Calculated properties

Calculations on K4Ag3AuZr2S8 (C2) with PBEsol yield a K2Ag2ZrS4–K2Au2ZrS4 mixing energy (C222 endmembers as reference) of 0.350 meV per atom.
Calculations on a Cu2CdGeS3Te(010) slab (Cm) (film 15.8 angstroms in thickness) with HISS+SOC yield an E_vac − E_CBM of 4.14 eV.
Calculations on a (010) thin film of SrSn2Se3 (roughly 11 angstroms thick, using the ordered phase's crystallographic axes, outermost selenium atoms replaced by tellurium) with PBEsol yield an E_vac − E_CBM of 3.93 eV.
Calculations on Mg3Au2Zn2 (Cmmm) with PBEsol yield a Debye characteristic temperature from elastic data of 254.9 K.
Calculations on the (10-10) surface of Ta2AlC MAX phase (P63/mmc) (13.3 Å film) with r2SCAN yield an E_surf of 3.18 J m⁻².
With PBEsol, we obtain for Ta substituting for Zr in Hf2Zr2Al3 (P6/mmm) (1 in 12) a density of states N(E) averaged over approximately E_F ± 0.4 eV of 0.583 states/eV per atom.
With PET-OMat-S (machine-learned potential), we obtain for La2Ni (C2/m) (remark: without LO-TO splitting) a top zone-centre optical mode of 146 cm^-1.
With HSEsol, we obtain for a CrCu8(001) slab (I4/mmm) (film 3.6 angstroms in thickness) a calculated electronic band gap of 0.00 eV.
Calculations on a CoPtNi3(11-20) slab (R3m) (film 7.7 angstroms in thickness) with HSE06 yield a density of states N(E) averaged over approximately E_F ± 0.2 eV of 0.214 states/eV per atom, a spin polarization around the Fermi energy of -1.25 % and a maximum atom-resolved spin moment of 2.220 μB.
Calculations on Zr2TiMoC4 (R3m) with LDA yield a density of states N(E) averaged over approximately E_F ± 0.4 eV of 0.296 states/eV per atom.
With AM05, we obtain for the (11-20) surface of NiAgF2 (R-3m) (4.4 Å film) a work function φ of 3.95 eV.
With r²SCAN+SOC, we obtain for MgPtGa3 (I4mm) a density of states N(E) averaged over approximately E_F ± 0.4 eV of 0.317 states/eV per atom.
Calculations on an Ir-on-Ru substitution in CaRuO4 (I4_1/amd) (sublattice concentration 1/8) with HSE06 yield a calculated largest eigenvalue gap in the neighborhood of the Fermi level of 2.120 eV, a calculated occupied-unoccupied gap of 2.120 eV, a M_tot per cell of 1 μB and a maximum atom-resolved spin moment of 0.927 μB.
With PBEsol, we obtain for manganese monoselenide (MnSe) (Pmm2) a maximum atom-resolved spin moment of 3.623 μB.
With PBEsol, we obtain for a Bi-on-Re substitution in a sheet of ReOF2 (sublattice concentration 1/8) a calculated largest eigenvalue gap in the neighborhood of the Fermi level of 0.230 eV and a calculated occupied-unoccupied gap of 0.049 eV.
Calculations on the (010) surface of Ca3Sc2HfAs6 (C2/m) (17.7 Å film) with LDA (remark: doubtful: it includes the strain energy of another functional's geometry) yield an E_surf of 1.08 J m⁻².